First-principles data

Formula	Space group	Functional	Bulk modulus B [GPa]
zirconium chromium germanide (ZrCrGe)	P-62m, #189	r2SCAN	125
Ag2Au2Zn7	C2/m	r2SCAN	114
BaMg2Bi2 intermetallic	P-3m1, #164	r2SCAN+rVV10	37
C16H8Cl2N2O2S2	P-1, #2	r2SCAN+rVV10	18
Sb4O5Cl2	P21/c, #14	r2SCAN+rVV10	38
Zr10NiSnSb4	I422	r2SCAN	119
calcium molybdenum nickel phosphide (Ca2MoNi3P4)	P-4m2, #115	r2SCAN	128
BaAuGa3 intermetallic	I4mm, #107	r2SCAN	62
vanadium iridium silicide (V6IrSi)	Pm-3, #200	r2SCAN	230
Ba2MgAsP	Cmc21	r2SCAN+rVV10	40
yttrium copper hafnium sulfide (YCuHfS4)	Imma, #74	r2SCAN	74
barium silicide (BaSi6)	Cmcm, #63	r2SCAN	79
lanthanum aluminum telluride (La5AlTe4)	I4/m, #87	r2SCAN+rVV10	56
platinum tin telluride (Pt6SnTe2)	I4mm, #107	r2SCAN	145
Y3Cu2Ge4	C2/m	r2SCAN	94
SbAsSe3	P21/m	r2SCAN+rVV10	24